First-principles data

crystal; case; method; remark; ⁶⁷Zn quadrupolar coupling constant C_Q [MHz]; electric field gradient asymmetry parameter
glassy InGaZnO4; "Zn atom (bonded to 5 O; to 4 O without the defect; 3.97 Å from the defect) at an O vacancy (charge +2; the missing O was bonded to 3 In; nearest metals In at 2.1 Å, In at 2.2 Å, In at 2.2 Å, Zn at 3.0 Å and In at 3.2 Å)"; r²SCAN; "such values missed their lab check; a learned potential made the glass"; -16.0; 0.62